Fe3 Ge2 Sn1 (P6/mmm, #191), -1.5% uniaxial strain along [11-20], other dimensions held
functional: SevenNet-l3i5 (machine-learned potential)
remark: without LO-TO splitting
highest-frequency Γ mode without LO–TO splitting: 284 cm-1

B4 Mo1 V1 (Immm, #71)
functional: PET-OMat-S (machine-learned potential)
remark: without LO-TO splitting
highest-frequency Γ mode without LO–TO splitting: 864 cm-1

Al2 Au2 S1 Se3 (C2, #5)
functional: PET-OMAD-S (machine-learned potential)
remark: without LO-TO splitting
highest-frequency Γ mode without LO–TO splitting: 384 cm-1

Be1 Pb1 S4 Zn2 (I-42m, #121)
functional: GGA-PBEsol
remark: without LO-TO splitting
highest-frequency Γ mode without LO–TO splitting: 533 cm-1

Hf1 Na2 O6 S1 (R-3, #148)
functional: HSE
remark: without LO-TO splitting
highest-frequency Γ mode without LO–TO splitting: 956 cm-1

Ba3 Lu4 O9 (R32, #155)
functional: r2SCAN+D3(BJ)
remark: without LO-TO splitting
highest-frequency Γ mode without LO–TO splitting: 699 cm-1

Cs2 O6 Te1 Ti1 (Fm-3m, #225)
functional: MACE-MPA-0 (machine-learned potential)
remark: without LO-TO splitting
highest-frequency Γ mode without LO–TO splitting: 531 cm-1

SrMgSn (Pnma)
functional: PET-OMAD-S (machine-learned potential)
remark: without LO-TO splitting
highest-frequency Γ mode without LO–TO splitting: 227 cm-1